Calculated properties

At the HSE06 ΔSCF on r2SCAN+rVV10 geometries level, a surface Al atom (bonded to 4 N, and to Zr of the adsorbate; 1.0 Å below the adsorbate-free surface's top heavy atom) beside reacted ZrCp(NMe2)3 (split into C9H17N2Zr (on Al and N) and C2H6N (on Al)) on AlN(10-10) (clean surface) (at a coverage of 0.59/nm²) (remark: its lab check passed, but had no case like this; its calibration, in a metal, may not carry over; other products may be lower) shows an E$_B$(Al 2p3/2) (adsorbate-free surface E$_{vac}$ = 0, calibrated to one experimental line) of 77.60 eV.
At the RPBE level, an isolated Sn adatom at the B-type step (triangular microfacet) on Pt(111) (remark: the same calculation in r2SCAN+rVV10 missed its lab check on metal adatoms; the program warned about an electronic state) shows a ΔE$_{ads}$ at the bottom of the step, from the free atom (negative for exothermic adsorption) of -4.795 eV.
According to DFT-HSE06, a nearest-neighbor Sn$_{\mathrm{C}}$–V$_{\mathrm{C}}$ pair in cubic diamond (C) (charge +1, spin 1/2, about C2h symmetry, nucleus: C with 3 C at 1.51 to 1.52 Å and 1 Sn at 2.10 Å, 2.85 Å from the atom with the most spin, mean of 4 alike) has a ¹³C hyperfine tensor eigenvalue with the smallest absolute value of 12.4 MHz, a ¹³C hyperfine tensor eigenvalue with the second-largest absolute value of 12.7 MHz, an A(¹³C) principal value (largest in magnitude) of 38.5 MHz and a core spin-polarisation contribution to the ¹³C Fermi contact term of -9.77 MHz.
At the DD-PBE0 on HSE06 geometries level, vanadium incorporated on the Ti sublattice in rutile O$_2$Ti (charge -1, spin 1, about D2h symmetry, nucleus: V with 6 O at 2.00 to 2.01 Å, part of the defect and with the most spin) (remark: not checked against measurements) shows a ⁵¹V quadrupolar coupling constant of 7.30 MHz.
According to r2SCAN ΔSCF, a Hf atom (bonded to 6 O at 2.10 to 2.29 Å and 1 N at 2.20 Å; bonded to the added N; 2.9 Å into the monoclinic HfO2(010) from the electrode's outer plane) at N on O's site (1.4 Å outside the electrode's outer plane) in a stack of monoclinic HfO2(010) between Mo(110) electrodes (remark: atoms' shifts narrowly missed their lab check; one small model of the interface; a final state screened by an electron from the metal, up to 1 eV under the poorly screened one; the oxide's binding energies are probably too high) has a ΔE$_B$(Hf 4f) relative to HfF$_4$ vapor (solid referred to the Fermi level, vapor to the vacuum level) of -8.81 eV.
At the DFT-r2SCAN level, an O vacancy near the interface of amorphous Al2O3 on amorphous SiO2 (5.2 Å into the amorphous Al2O3 from interface 1, total charge 0, reaction: among the atoms of the O vacancy + H2, a step that breaks Al-O, Al-H, Al-H, Al-O, Al-H and Al-O and forms Al-O, Al-O, Al-O and Al-H) (remark: one path at one site in one model; the products have a lower arrangement; the end differs between HSE06 and r2SCAN; not checked against measurements) shows a relative energy of the final state (zero: separated neutral site and H$_2$ gas molecule) of -0.80 eV.
At the HSE06 on r2SCAN geometries level, a Zn atom (bonded to 4 O; to 5 O without the defect; 1.95 Å from the defect) at an O vacancy (charge 0; the missing O was bonded to 1 Ga and 3 Zn; nearest metals Ga at 1.4 Å, Zn at 1.7 Å, Zn at 2.0 Å, Zn at 2.3 Å and Zn at 3.4 Å) in amorphous Ga-Zn oxide (Ga:Zn = 1:5) (remark: such values missed their lab check; a learned potential made the glass) shows a nuclear quadrupole coupling constant C_Q of ⁶⁷Zn of -32.9 MHz.
According to optB86b-vdW on r2SCAN geometries, Cr diffusing by the vacancy mechanism in nickel silicide NiSi$_2$ in Fm-3m (Ni sublattice, paired with V_Ni, rich limits at the elemental references or the onset of spontaneous vacancy formation, other compounds not considered) (remark: the same calculation in r2SCAN missed its lab check; diffusion in real samples may be far faster) has a Q with thermal equilibrium vacancies (Ni-rich limit) of 5.55 eV and a Q with thermal equilibrium vacancies (Si-rich limit) of 4.57 eV.
According to one-shot HSE06 on r2SCAN+rVV10 orbitals and geometries, an unsupported 6-cation-layer Hf$_{0.5}$Zr$_{0.5}$O$_2$ (001) slab cleaved from the monoclinic P21/c phase (Hf and Zr on alternating planes, 2×1 lateral cell, bare faces, 2 Sc_Hf + 1 V_O in each 53 Å² cell, dopants at the film centre) (remark: not checked against measurements) has a Sc doping energy relative to bixbyite Sc$_2$O$_3$ as reactant and monoclinic HfO$_2$ as product of 0.700 eV per Sc.
According to DD-PBE0 on HSE06 geometries, B on Mg's site next to a vacancy of O in MgO in Fm-3m (charge 0, spin 1/2, about Cs symmetry, nucleus: O with 5 Mg at 1.98 to 2.06 Å, 2.75 Å from the atom with the most spin) has a Fermi contact hyperfine coupling a$_{iso}$ of ¹⁷O of -15.9 MHz, an anisotropic part b of the ¹⁷O hyperfine interaction (A∥ = a$_{iso}$ + 2b) of -2.40 MHz, a ¹⁷O quadrupole coupling constant of 1.27 MHz and a Voronoi spin population of the atom of 0.020 electrons.
According to optB88-vdW//rev-vdW-DF2, the reaction CH3OH* → CH2OH* + H* on Mo(321) precovered with 1.2 PhEt per nm² (1.67 nm² cell, PhEt: ethylbenzene) (remark: the same calculation in rev-vdW-DF2 missed its lab check on clean surfaces' barriers; the clean surface's cell may differ in width) has an E$_{TS}$(covered) − E$_{TS}$(clean), both relative to the gas phase of 0.06 eV.
At the r2SCAN molecular dynamics level, the recoil ejection of SiHBr2 from the surface of initially clean Si(100)-p(2×2) (asymmetric dimers) with 6.8 HBr/nm² added (3.642 eV center-of-mass recoil of SiHBr$_2$ along the outward normal, with its Si atom 1.29 Å below the highest atom and 1 Si-Si bond to the substrate, cell area 1.18 nm², T = 0 K, one trajectory) shows a magnetic moment enclosed by the atom-centred spheres of the SiHBr$_2$ at a simulation time of 27.19 fs of 0.00 Bohr magnetons, a magnetic moment enclosed by the atom-centred spheres of the SiHBr$_2$ at a simulation time of 57.99 fs of 0.00 Bohr magnetons, a magnetic moment enclosed by the atom-centred spheres of the SiHBr$_2$ at a simulation time of 95.39 fs of 0.00 Bohr magnetons, a magnetic moment enclosed by the atom-centred spheres of the SiHBr$_2$ at a simulation time of 148.19 fs of 0.00 Bohr magnetons and a magnetic moment enclosed by the atom-centred spheres of the SiHBr$_2$ at a simulation time of 297.79 fs of 0.49 Bohr magnetons.
According to PBEsol ΔSCF on HSE06 geometries, an N atom (bonded to 3 Si at 1.76 to 1.77 Å; 3.4 Å from the defect's centre; 0.7 Å into the amorphous Si3N4 from the interface) at an N vacancy (charge 0; spin moment 1 μB; 1.2 Å into the amorphous Si3N4 from the interface) in a stack of Si$_3$N$_4$ on (111) silicon (remark: atoms' shifts narrowly missed their lab check; one small model of the interface; the mean of any spin-split line) has a ΔBE(N 1s) vs. the interior mean of defect-free amorphous Si$_3$N$_4$ of -0.42 eV.
According to LAK on r2SCAN geometries, an O atom (bonded to 2 In and 2 Zn; to 1 In and 2 Zn without the defect; 3.90 Å from the defect) at an O vacancy holding two H (charge +2; as one H on metal and a hydroxyl; the missing O was bonded to 1 In and 3 Zn; nearest metals In at 1.9 Å, Zn at 2.2 Å, Zn at 2.2 Å, Zn at 2.3 Å and In at 3.3 Å) in amorphous In-Zn-O with In:Zn = 1:3 (remark: such values missed their lab check; a learned potential made the glass) has a ¹⁷O NMR quadrupolar coupling parameter C_Q of -1.81 MHz.
According to DFT-r2SCAN, a Zn atom (bonded to 4 O; 2.77 Å from the defect) at interstitial H (charge +1; as a hydroxyl; nearest metals Ga at 2.4 Å, Zn at 2.5 Å, Zn at 2.6 Å, Zn at 2.8 Å and Ga at 2.9 Å) in amorphous Ga-Zn oxide (Ga:Zn = 1:2) (remark: such values missed their lab check; a learned potential made the glass; includes a lasting rearrangement of the glass) has a nuclear quadrupole coupling constant C_Q of ⁶⁷Zn of 27.9 MHz and an electric field gradient asymmetry parameter of 0.59.
At the ωB97M-V//ωB97X-D3(BJ) level, the gas-phase ion-pair formation e⁻ + BCl2(NiPr2) → BCl2⁻ + NiPr2⁺ (rearranged) + e⁻ (remark: not checked against measurements) shows a minimum energy thermochemically required for the reaction at 0 K of 8.46 eV.
At the DFT-r2SCAN level, an O atom (bonded to 3 Ga; 3.52 Å from the defect) at interstitial H (charge -1; as a hydroxyl; nearest metals Zn at 2.6 Å, Ga at 2.6 Å, Zn at 2.7 Å, Zn at 2.8 Å and Ga at 2.9 Å) in amorphous Ga-Zn-O with Ga:Zn = 1:1 (remark: such values missed their lab check; a learned potential made the glass; metals trap two of the electrons) shows a ¹⁷O NMR quadrupolar coupling parameter C_Q of 4.79 MHz and an electric field gradient asymmetry parameter of 0.48.
According to r2SCAN on HSE06 geometries, Mg on Ga's site next to Zn on Ga's site in zinc-blende GaP in F-43m (charge -1, spin 1/2, about Cs symmetry, nucleus: P with 4 Ga at 2.36 to 2.37 Å, 7.54 Å from the atom with the most spin) (remark: probably depends on the cell's size) has a Voronoi spin population of the atom of 0.030 electrons.
According to DFT-PBEsol, the band of the rock of CH3 bonded to C (the 3rd highest in wavenumber of 3 such; 4 modes per cell) at the reacting site before the step ZnEt* → Zn* + Et* (earlier: ZnEt2 dissociates at its bond to Et) on pristine Ir(111) (1.0 nm² surface cell) (remark: such values missed their lab check in r2SCAN+rVV10) has a harmonic vibrational frequency (intensity-weighted average) of 898 cm^-1.
At the CCSD(T) with measured sublimation enthalpies and rev-vdW-DF2's formation energy of the solid level, the heterogeneous reaction MoO$_2$Cl$_2$(gas) + 5 Si$_2$Cl$_6$(gas) + 2 H$_2$(gas) → MoSi$_2$(solid) + 8 SiCl$_4$(gas) + 2 H$_2$O(gas) shows a 298 K reaction enthalpy of -4.77 eV.
According to DLPNO-CCSD(T)/CBS//B3LYP-D4 plus ωB97M-V/SMD solvation, the reaction of aqueous HF with SiH(SiH$_3$)F-H (a cluster model of silicon) that breaks the Si-H bond (3 additional explicit H₂O, etchant at 1 mol L⁻¹, associative reaction path) (remark: this method missed its lab check) has a Gibbs free energy barrier at 25 °C (largest rise from the reactants or any preceding minimum) of 66.9 kJ/mol and a common logarithm of the transition-state theory (TST) rate per bond per second in 1 molar etchant at 25 °C of 1.1.
According to DFT-r2SCAN, Si$_3$Ge (P-4m2) doped with nitrogen to 2.5×10²⁰ cm⁻³ (2.08% of the germanium sites) (ordered alloy, periodic neutral dopants, undoped r2SCAN lattice, site symmetry m, no SOC) (remark: not checked against measurements; another form is close in energy, and other methods may prefer it) has a total magnetization per dopant atom of 1 Bohr magnetons, a local spin moment m_N of 0.05 Bohr magnetons and a magnetic moment on the nearest neighbors of N of 0.23 Bohr magnetons.
According to ωB97M-V//r2SCAN+rVV10 with a CCSD(T) cluster correction, the etch step H(g) → H (on its neighbour O), with none of the surface's bonds parted, though O-Si is stretched to 2.3 Å (the first reaction of H• near the Si-O back bond of (*O)2(*S)SiF; S in place of one of the site's O neighbours) on hydroxylated (101) surface of α-cristobalite SiO$_2$ with 4.9 single silanol groups nm⁻² (1.63 nm² supercell) (remark: not checked against measurements) has an E$_{ads}$ before reaction (negative = bound) of 0.03 eV.
At the rev-vdW-DF2 level, the reaction 1/2 [RuF5]2(g) + 6 Al(CH3)3(g) → RuAl(s) + 5 Al(CH3)2F(g) + 8 CH3(g) (remark: this method missed its lab check, putting depositions too far uphill) shows an electronic energy change of the reaction, ΔE of 2.41 eV, a ΔG$_{rxn}$ (200 °C, each gas at 1 bar) of -2.68 eV, a ΔG$_{rxn}$ (300 °C, each gas at 1 bar) of -3.60 eV and a ΔG$_{rxn}$ (400 °C, each gas at 1 bar) of -4.51 eV.